Simulation summary

Calculations on monoclinic LaSnF5 (C2/c) with r2SCAN meta-GGA yield a Sn 5p orbital occupancy per atom of 0.8, a band center ε_5p − E_VBM of occupied Sn states of -3.06 eV, a F 2p orbital occupancy per atom of 5.5 and a band center ε_2p − E_VBM of occupied F states of -3.57 eV. With r²SCAN+U, we obtain for orthorhombic Li4AgCrCl8 (Cmmm) an Ag 4d orbital occupancy per atom of 9.9, a band center ε_4d − E_VBM of occupied Ag states of -1.73 eV, a Cr 3d orbital occupancy per atom of 4.5, a band center ε_3d − E_VBM of occupied Cr states of -3.12 eV, a Cl 3p orbital occupancy per atom of 5.6 and a band center ε_3p − E_VBM of occupied Cl states of -2.98 eV. Calculations on WMoSn (I4/mmm) with r2SCAN meta-GGA yield a W 5d orbital occupancy per atom of 4.8, a DOS-weighted average of E − EF over occupied W 5d states of -3.11 eV, a Mo 4d orbital occupancy per atom of 5.4, a DOS-weighted average of E − EF over occupied Mo 4d states of -2.56 eV, a Sn 5s orbital occupancy per atom of 1.3 and a DOS-weighted average of E − EF over occupied Sn 5s states of -8.11 eV. Calculations on tetragonal Ti2WPd (P4/mmm) with r2SCAN meta-GGA yield a Ti 3d orbital occupancy per atom of 2.8, a DOS-weighted average of E − EF over occupied Ti 3d states of -1.93 eV, a W 5d orbital occupancy per atom of 5.2, a DOS-weighted average of E − EF over occupied W 5d states of -1.97 eV, a Pd 4d orbital occupancy per atom of 9.2 and a DOS-weighted average of E − EF over occupied Pd 4d states of -3.93 eV. Calculations on triclinic MgMoO4·H2O (P-1) with r2SCAN meta-GGA yield a Mo 4d orbital occupancy per atom of 3.4, a band center ε_4d − E_VBM of occupied Mo states of -3.42 eV, an O 2p orbital occupancy per atom of 4.9, a band center ε_2p − E_VBM of occupied O states of -2.01 eV, a H 1s orbital occupancy per atom of 0.3 and a band center ε_1s − E_VBM of occupied H states of -6.56 eV. With r²SCAN+rVV10, we obtain for triclinic (C4H4N2)(C4H4O4) (P-1) a N 2p orbital occupancy per atom of 3.6 and a band center ε_2p − E_VBM of occupied N states of -4.01 eV. Calculations on tetragonal Sc2AgGe2 (P4/mbm) with r2SCAN meta-GGA yield a Sc 3d orbital occupancy per atom of 1.9, a DOS-weighted average of E − EF over occupied Sc 3d states of -1.89 eV, an Ag 4d orbital occupancy per atom of 9.7, a DOS-weighted average of E − EF over occupied Ag 4d states of -5.27 eV, a Ge 4s orbital occupancy per atom of 1.4 and a DOS-weighted average of E − EF over occupied Ge 4s states of -9.04 eV. Calculations on orthorhombic Y3Pt (Pnma) with r2SCAN meta-GGA yield an Y 4d orbital occupancy per atom of 2.0, a DOS-weighted average of E − EF over occupied Y 4d states of -1.55 eV, a Pt 5d orbital occupancy per atom of 8.9 and a DOS-weighted average of E − EF over occupied Pt 5d states of -3.77 eV. Calculations on Pt5Ag3 (Amm2) with r2SCAN meta-GGA yield a Pt 5d orbital occupancy per atom of 9.0, a DOS-weighted average of E − EF over occupied Pt 5d states of -2.99 eV, an Ag 4d orbital occupancy per atom of 9.8 and a DOS-weighted average of E − EF over occupied Ag 4d states of -4.45 eV. With r2SCAN meta-GGA, we obtain for monoclinic BaMg3GeN4 (Cm) a Ba 5p orbital occupancy per atom of 5.9, a band center ε_5p − E_VBM of occupied Ba states of -11.93 eV, a Ge 4s orbital occupancy per atom of 1.0, a band center ε_4s − E_VBM of occupied Ge states of -10.24 eV, a Ge 4p orbital occupancy per atom of 1.3 and a band center ε_4p − E_VBM of occupied Ge states of -3.81 eV. With r²SCAN+rVV10, we obtain for monoclinic La4RhPSe2 (P2/m) a P 3p orbital occupancy per atom of 3.8, a DOS-weighted average of E − EF over occupied P 3p states of -2.57 eV, a Se 4p orbital occupancy per atom of 4.5 and a DOS-weighted average of E − EF over occupied Se 4p states of -4.00 eV. With r²SCAN+rVV10, we obtain for PtSnS4 (P2/m) a Pt 5d orbital occupancy per atom of 8.2, a band center ε_5d − E_VBM of occupied Pt states of -4.05 eV, a Sn 5s orbital occupancy per atom of 1.2, a band center ε_5s − E_VBM of occupied Sn states of -7.83 eV, a Sn 5p orbital occupancy per atom of 2.0 and a S 3p orbital occupancy per atom of 4.5. Calculations on monoclinic FrCrBr3 (C2/m) with r²SCAN+U+rVV10 yield a Cr 3d orbital occupancy per atom of 4.7, a band center ε_3d − E_VBM of occupied Cr states of -2.15 eV, a Br 4p orbital occupancy per atom of 5.6 and a band center ε_4p − E_VBM of occupied Br states of -3.20 eV. Calculations on SrCa2CdBr8 (P2/m) with r²SCAN+rVV10 yield a Cd 4d orbital occupancy per atom of 10, a band center ε_4d − E_VBM of occupied Cd states of -7.00 eV, a Br 4p orbital occupancy per atom of 5.7 and a band center ε_4p − E_VBM of occupied Br states of -1.19 eV. Calculations on orthorhombic Na2HgIn3 (Pmm2) with r2SCAN meta-GGA yield a Hg 5d orbital occupancy per atom of 9.9, a DOS-weighted average of E − EF over occupied Hg 5d states of -7.68 eV, an In 5s orbital occupancy per atom of 1.3, a DOS-weighted average of E − EF over occupied In 5s states of -5.47 eV, an In 5p orbital occupancy per atom of 2.3 and a DOS-weighted average of E − EF over occupied In 5p states of -2.50 eV. Calculations on Y8AsTe4S3 (R-3m) with r²SCAN+rVV10 yield an Y 4d orbital occupancy per atom of 2.2, an As 4s orbital occupancy per atom of 1.4, a DOS-weighted average of E − EF over occupied As 4s states of -11.62 eV, an As 4p orbital occupancy per atom of 3.9, a DOS-weighted average of E − EF over occupied As 4p states of -3.54 eV and a Te 5s orbital occupancy per atom of 1.6. Calculations on orthorhombic BiCu5S4 (Pmmn) with r2SCAN meta-GGA yield a Bi 6s orbital occupancy per atom of 1.9, a band center ε_6s − E_VBM of occupied Bi states of -11.26 eV, a Bi 6p orbital occupancy per atom of 2.5, a Cu 3d orbital occupancy per atom of 9.7, a band center ε_3d − E_VBM of occupied Cu states of -2.50 eV and a S 3p orbital occupancy per atom of 4.9. Calculations on monoclinic La2CrNpS6 (P2_1/c) with r2SCAN meta-GGA yield a Np 5f orbital occupancy per atom of 4.2, a band center ε_5f − E_VBM of occupied Np states of -0.55 eV, a S 3p orbital occupancy per atom of 4.6 and a band center ε_3p − E_VBM of occupied S states of -3.27 eV. With r²SCAN+U, we obtain for monoclinic Pu(OH)2Br (P2_1/m) a H 1s orbital occupancy per atom of 0.3, a band center ε_1s − E_VBM of occupied H states of -7.35 eV, a Br 4p orbital occupancy per atom of 5.4 and a band center ε_4p − E_VBM of occupied Br states of -2.92 eV. Calculations on Ba2Nb3WO12 (R-3m) with r²SCAN+U yield a Ba 5p orbital occupancy per atom of 5.9, a band center ε_5p − E_VBM of occupied Ba states of -13.46 eV, a Nb 4d orbital occupancy per atom of 2.5, a band center ε_4d − E_VBM of occupied Nb states of -5.50 eV, a W 5d orbital occupancy per atom of 3.2 and a band center ε_5d − E_VBM of occupied W states of -5.16 eV. With r²SCAN+rVV10, we obtain for orthorhombic RbCuHfTe2Se (Cmcm) a Rb 4p orbital occupancy per atom of 6.0, a band center ε_4p − E_VBM of occupied Rb states of -11.92 eV, a Cu 3d orbital occupancy per atom of 9.8, a band center ε_3d − E_VBM of occupied Cu states of -2.68 eV, a Hf 5d orbital occupancy per atom of 2.8 and a Te 5s orbital occupancy per atom of 1.8. With r2SCAN meta-GGA, we obtain for Sc2PtSn (P4/mmm) a Sc 3d orbital occupancy per atom of 1.8, a DOS-weighted average of E − EF over occupied Sc 3d states of -2.60 eV, a Pt 5d orbital occupancy per atom of 9.0, a DOS-weighted average of E − EF over occupied Pt 5d states of -3.91 eV, a Sn 5s orbital occupancy per atom of 1.5 and a DOS-weighted average of E − EF over occupied Sn 5s states of -7.86 eV. With r²SCAN+rVV10, we obtain for tetragonal Ba3Ta2S7 (I4/mmm) a Ba 5p orbital occupancy per atom of 6.0, a DOS-weighted average of E − EF over occupied Ba 5p states of -13.65 eV, a Ta 5d orbital occupancy per atom of 3.9, a S 3p orbital occupancy per atom of 4.9 and a DOS-weighted average of E − EF over occupied S 3p states of -3.77 eV. With r2SCAN meta-GGA, we obtain for tetragonal Pd9PtGa2 (P4/mmm) a Pd 4d orbital occupancy per atom of 9.3, a DOS-weighted average of E − EF over occupied Pd 4d states of -2.71 eV, a Pt 5d orbital occupancy per atom of 9.0, a DOS-weighted average of E − EF over occupied Pt 5d states of -2.73 eV, a Ga 4s orbital occupancy per atom of 1.2 and a DOS-weighted average of E − EF over occupied Ga 4s states of -6.79 eV.